* non-crystalline InGaZnO$_{4}$ formed by cooling at 3 kelvin per picosecond, O atom (neighbours Ga at 1.88 Å (which has 4 O), Ga at 1.89 Å (3 O), Ga at 1.92 Å (4 O); 3.01 Å from the defect) at an O vacancy (charge 0; the missing O was bonded to 1 In and 2 Ga; nearest metals Ga at 1.7 Å, In at 1.9 Å, Ga at 2.4 Å, In at 3.3 Å and Ga at 3.4 Å), 1 eV broadening, energy scale calibrated to ZnO's measured peak: LAK with a full core hole on r2SCAN geometries (remark: such values missed their lab check; a learned potential made the glass) O K-edge onset energy (σ = 0.25 Mb) 532.46 eV, O K-edge absorption centroid position in the 528–548 eV window 538.87 eV, O K-edge XANES peak energy (peak 1 of 3) 535.7 eV, absorption peak position E$_{peak}$ at the O K edge (peak 2 of 3) 537.5 eV, oxygen K-edge NEXAFS peak position (3rd peak out of 3) 538.9 eV